Computed values

compound, functional, remark, thermochemical threshold at 0 K [eV]
gas-phase dissociative electron attachment e⁻ + HfCp2F → HfCpF⁻ + Cp, ωB97M-V//ωB97X-D3(BJ), not checked against measurements, 3.94
TaCl3(OCH2CF3)⁺ + Cl + 2e⁻ channel in electron ionization of gaseous TaCl4(OCH2CF3), ωB97M-V//ωB97X-D3(BJ), not checked against measurements, 10.54
electron-impact fragmentation of RhHCl2 gas into a rearranged RhHCl⁺ cation and the atomic anion Cl⁻, B2GP-PLYP-D3(BJ)//ωB97X-D3(BJ), not checked against measurements; a ground state's spin is unsure, 7.31
the gas-phase ion-pair formation e⁻ + CoCl2(NH3) → CoCl(NH3)⁺ + Cl⁻ + e⁻, r2SCAN-D4//ωB97X-D3(BJ), not checked against measurements, 7.58
the gas-phase dissociative ionization e⁻ + Ge(O)Me2 → GeMe2⁺ + O + 2 e⁻, PBE0-D3(BJ)//ωB97X-D3(BJ), not checked against measurements, 12.42
gas-phase dissociative electron attachment e⁻ + SiCl2(NMe2) → SiCl2 + NMe2⁻, ωB97M-V//ωB97X-D3(BJ), not checked against measurements, 1.64
gas-phase dissociative ionization e⁻ + GaMe3(SMe2) → GaMe2(SMe2)⁺ + CH3 + 2 e⁻, B2GP-PLYP-D3(BJ)//ωB97X-D3(BJ), not checked against measurements, 8.11
gas-phase dissociative electron attachment e⁻ + HfCp2Cl2 → HfCpCl2 + Cp⁻, r2SCAN-D4//ωB97X-D3(BJ), not checked against measurements, 2.03
"dissociative electron ionisation of an isolated GaCl(PH3) molecule giving neutral Ga(PH3), Cl⁺ and 2 outgoing electrons", CCSD(T)//ωB97X-D3(BJ), not checked against measurements, 17.57
the gas-phase dissociative ionization e⁻ + SiCl3(StBu) → SiCl3 + StBu⁺ (rearranged) + 2 e⁻, r2SCAN-D4//ωB97X-D3(BJ), not checked against measurements, 9.76
the gas-phase dissociative ionization e⁻ + P(OMe)2 → P(OMe)⁺ + OCH3 + 2 e⁻, B2GP-PLYP-D3(BJ)//ωB97X-D3(BJ), not checked against measurements, 11.43
NHF⁺ + H + 2e⁻ channel in electron ionization of gaseous NH2F, PBE0-D3(BJ)//ωB97X-D3(BJ), not checked against measurements; a ground state's spin is unsure, 15.39